Computed values

a-SiO2 (4.1 OH/nm²), reaction O-H* + Mo(PhEt)2 → O-Mo(PhEt)(PhEt·H)* (Mo(PhEt)2 = bis(ethylbenzene)molybdenum) at a full inhibitor layer of trimethoxy(propyl)silane (bound by Si(nPr)(OMe)3 + H* → SiC5H13O2* + CH4O; 2.8 per nm²), less one molecule per cell,, cell footprint 1.45 nm², gas pressure set to 10 Pa by transition-state theory on r2SCAN+rVV10 (remark: not checked against measurements; an unconfirmed saddle; one patch of a glass that a learned potential made; the slab has a lower form; with estimated vibrations) → Arrhenius activation energy of the reaction from the adsorbed state (250 °C) 1.61 eV, log10 of the prefactor of the reaction from the adsorbed state in s⁻¹ (250 °C) 12.7, log10 of the rate constant of the reaction from the adsorbed state in s⁻¹ (250 °C) -2.8, log10 of the forward rate per site in s⁻¹, ignoring the reverse reaction (250 °C) -9.4
a-Si3N4 surface bearing 4.3 NH2 groups and 4.3 NH groups per nm², reaction N-H* + Mo(NMe2)4 → N-Mo(NMe2)3* + HNMe2 (Mo(NMe2)4 = tetrakis(dimethylamido)molybdenum), cell footprint 1.16 nm², gas pressure set to 10 Pa by transition-state theory on ωB97M-V//r2SCAN+rVV10 (remark: r2SCAN+rVV10 missed its lab check on sticking probabilities; its edge-sharing tetrahedra may be unusually reactive; one patch of a glass that a learned potential made; the adsorbed and transition states count from slightly different forms of the surface; the slab has a lower form) → Arrhenius activation energy of the reaction from the adsorbed state (250 °C) 0.70 eV, log10 of the rate constant of the reaction from the adsorbed state in s⁻¹ (250 °C) 5.1
a-HfO2 (6.7 OH/nm²), reaction OH* + AcOH → OAc* + H2O (AcOH = acetic acid), cell footprint 1.19 nm², gas pressure set to 10 Pa by transition-state theory on optB88-vdW//r2SCAN+rVV10 (remark: r2SCAN+rVV10 missed its lab check on sticking probabilities; one patch of a glass that a learned potential made; with estimated vibrations) → Arrhenius activation energy of the reaction from the adsorbed state (250 °C) 0.22 eV, log10 of the rate constant of the reaction from the adsorbed state in s⁻¹ (250 °C) 11.0, log10 of the reverse rate constant in s⁻¹ (250 °C) 13.0, log10 of the reaction probability per collision (250 °C) 0.0
clean W(110), reaction Hf(NMe2)4 → C8H23HfN4* + H* (by C-H scission; Hf(NMe2)4 = tetrakis(dimethylamido)hafnium) at a full inhibitor layer of ethanol (bound by EtOH → C2H5O* + ½ H2; 6.7 per nm²), cell footprint 1.48 nm², gas pressure set to 10 Pa by transition-state theory on optB88-vdW//r2SCAN+rVV10 (remark: not checked against measurements; an unconfirmed saddle; the inhibitors move aside, over an unknown barrier; with estimated vibrations) → Arrhenius activation energy of the reaction from the adsorbed state (250 °C) 2.18 eV, log10 of the rate constant of the reaction from the adsorbed state in s⁻¹ (250 °C) -12.5, log10 of the reaction probability per collision (250 °C) -23.8